When a Mo dopant on a Ti site (Mo_Ti) in Ti2GaN MAX phase (substitution level 1/16) is calculated with OFR2 (remark: doubtful: it includes the strain energy of another functional's geometry), the substitution energy is 1.85 eV.

When an Au dopant on a Se site (Au_Se) (4-fold site) in Bi2 O10 Se3 (C2/c, monoclinic) (substitution level 1/6) is calculated with PBEsol, the substitution energy is 5.79 eV.

When P substituting for Te (2-fold site) in Al5Sb3Te3 (Pm) (1 in 9) is calculated with r2SCAN+rVV10, the substitution energy is 1.31 eV.

When a Ni dopant on a Cu site (Ni_Cu) (site 2 of 2) in Cu3 Zn1 (I4/mmm, tetragonal) (substitution level 1/24) is calculated with PET-OMat-S (machine-learned potential), the substitution energy is -0.15 eV.

We ran HSE06 on a Pt dopant on an Ag site (Pt_Ag) in Ag3 Bi2 Cs1 Rb2 (R-3m, rhombohedral) (substitution level 1/12) and found that its substitution energy is 0.57 eV.

We ran r2SCAN+D3(BJ)-ATM on a Mg dopant on a Bi site (Mg_Bi) in Bi2 Ca2 Se5 (P-3m1, trigonal) (substitution level 1/8) and found that its substitution energy is -0.91 eV.

When a Co dopant on a Cu site (Co_Cu) in As2 Cu1 Lu1 (P4/nmm, tetragonal) (substitution level 1/8) is calculated with vdW-DF-cx (remark: doubtful: it includes the strain energy of another functional's geometry), the substitution energy is 0.59 eV.

When a Ga dopant on a Pd site (Ga_Pd) (site 1 of 4) in Pd20 Te7 (R-3, rhombohedral) (substitution level 1/20) is calculated with PET-MAD-S 1.6 (machine-learned potential), the substitution energy is -0.29 eV.

When a Pb dopant on a Cu site (Pb_Cu) in copper hydride (P63mc, hexagonal) (substitution level 1/18) is calculated with BLYP (remark: doubtful: it includes the strain energy of another functional's geometry), the substitution energy is 2.56 eV.

We ran PBEsol on a Sn dopant on a Pb site (Sn_Pb) in K2 O3 Pb2 (I213, cubic) (substitution level 1/8) and found that its substitution energy is -0.73 eV.

When an Al dopant on a Si site (Al_Si) in Pd1 Si1 Ti1 (Pnma, orthorhombic) (substitution level 1/8) is calculated with r²SCAN, the substitution energy is 0.91 eV.

We ran PBEsol on Br substituting for S (site 2 of 3) in V5S8 (C2/m) (1 in 16) and found that its substitution energy is 0.42 eV.

When an Au dopant on a Ni site (Au_Ni) in Ga4 Ni1 Pd3 (R3, rhombohedral) (substitution level 1/4) is calculated with AM05 (remark: doubtful: it includes the strain energy of another functional's geometry), the substitution energy is 0.11 eV.

We ran HSE06 on a Pb dopant on a Na site (Pb_Na) (next to 3 As, 1 Li and 2 Na) in As2 Cs2 Li1 Na3 (Pm, monoclinic) (substitution level 1/12) and found that its substitution energy is 0.96 eV.

We ran SevenNet-l3i5 (machine-learned potential) on a Sc dopant on a Nb site (Sc_Nb) in Ba3 Nb2 O9 Sr1 (P-3m1, trigonal) (substitution level 1/4) and found that its substitution energy is 2.74 eV.

When a vanadium dopant on a Cr site (site 2 of 2) in chromium aluminum carbide (R3m, rhombohedral) (substitution level 1/14) is calculated with r2SCAN+rVV10, the substitution energy is -1.00 eV.

We ran HSE06 on a Mo dopant on a vanadium site (Mo_V) in Ru2 Si1 V1 (P4/mmm, tetragonal) (substitution level 1/8) (remark: doubtful: the cell isn't fully relaxed) and found that its substitution energy is 1.10 eV.

When an In dopant on a Ca site (In_Ca) in calcium oxide (substitution level 1/27) is calculated with MACE-MPA-0+D3(BJ) (machine-learned potential), the substitution energy is 3.56 eV.

When a Pb dopant on a Tl site (Pb_Tl) (site 1 of 2) in Br4 K1 Na1 Tl2 (P2/m, monoclinic) (substitution level 1/8) is calculated with r²SCAN, the substitution energy is 1.54 eV.

When Ga substituting for Cd (site 2 of 5) in Cd5ZnS3Te3 (Cm) (1 in 15) is calculated with r²SCAN (remark: doubtful), the substitution energy is 1.23 eV.

We ran MACE-MPA-0 (machine-learned potential) on a Bi dopant on a Ge site (Bi_Ge) (5-fold site) in Fe2 Ge3 (P-4c2, tetragonal) (substitution level 1/24) and found that its substitution energy is 1.82 eV.

When a Hf dopant on a Zr site (Hf_Zr) in Se4 Ti1 Zr1 (P2/m, monoclinic) (substitution level 1/4) is calculated with HSE06+D3(BJ), the substitution energy is 0.03 eV.

We ran r²SCAN on a Cd dopant on a Mo site (Cd_Mo) in Mo1 N1 Ta1 (P4/nmm, tetragonal) (substitution level 1/8) and found that its substitution energy is 2.97 eV.

We ran rev-vdW-DF2 on In substituting for Ti in epsilon-Ti2N (P42/mnm) (1 in 16) (remark: doubtful: it includes the strain energy of another functional's geometry) and found that its substitution energy is 3.86 eV.